{"formula": "LaYSiPoO4", "sg": "Pbcm", "xc": "DFT-r2SCAN", "mean atomic volume [A^3/atom]": 16.3}
{"formula": "Nb2WB2", "sg": "P4/mbm", "case": "oxygen interstitial (O_i)", "xc": "DFT-r2SCAN", "binding energy of a single interstitial O atom [eV]": 0.54, "excess volume of the cell with one added O atom over the pristine cell [Å³]": 6.9, "M_tot(host cell + one O atom) − M_tot(host cell) [Bohr magnetons]": 0.00}
{"formula": "LaPt4Ga", "sg": "Cmmm", "xc": "DFT-r2SCAN", "total magnetic moment per atom [μB/atom]": 0.00}
{"formula": "Fe2Sb", "sg": "P-3m1", "xc": "DFT-r2SCAN", "calculated E_gap [eV]": 0.00}
{"formula": "NaCaZrTaO6", "sg": "P21", "xc": "DFT-r2SCAN", "modulus of elasticity in shear [GPa]": 92, "Young modulus [GPa]": 229}
{"formula": "LiY4AlSi2", "sg": "Pmm2", "xc": "DFT-r2SCAN", "modulus of elasticity in shear [GPa]": 37, "Young modulus [GPa]": 94}
{"formula": "Mg6MoTe35O78", "sg": "P1", "xc": "DFT-HSE06", "calculated E_gap [eV]": 2.38}
{"formula": "BiTeO4", "sg": "Cc", "xc": "DFT-r2SCAN", "E_form [eV/atom]": -1.23}
{"formula": "V10Ge5C6", "sg": "P-6m2", "xc": "DFT-r2SCAN", "E_form [eV/atom]": -0.49}
{"formula": "MgNiIn4Al4F30", "sg": "P-1", "xc": "DFT-r2SCAN", "high-frequency dielectric constant ε∞ (r2SCAN)": 2.31}
{"formula": "Li3GeS", "sg": "R-3m", "xc": "r2SCAN+rVV10", "density ρ [g/cm^3]": 2.56, "decomposition energy ΔEd (compound minus competing phases) [meV atom⁻¹]": 39, "E_coh per atom [eV/atom]": 3.39}
{"formula": "TiMo2As2S2", "sg": "P63/mmc", "xc": "DFT-r2SCAN", "total magnetic moment per atom [μB/atom]": 0.00}
{"formula": "Li2Ni2Ga2Si(10-14) slab", "sg": "R-3m", "case": "spin polarization neglected", "xc": "DFT-PBEsol", "surface formation energy [J m-2]": 0.98}
{"formula": "YHf2(21-31) slab", "sg": "P6/mmm", "xc": "DFT-r2SCAN", "surface formation energy [J m-2]": 1.70}
{"formula": "Ti2InN", "sg": "P-3m1", "xc": "DFT-r2SCAN", "remark": "the magnetic order is undecided", "maximum local magnetic moment [Bohr magnetons]": 0.07, "net magnetization [T]": 0.00, "absolute value of the spin polarization at EF [%]": 5, "magnetic energy difference ΔE = E_other − EFM (lowest-energy other order) [meV per magnetic atom]": 1}
{"formula": "SrAlGeH", "sg": "P3m1", "xc": "DFT-r2SCAN", "density ρ [g/cm^3]": 4.03, "decomposition energy ΔEd (compound minus competing phases) [meV atom⁻¹]": -60, "E_coh per atom [eV/atom]": 3.51}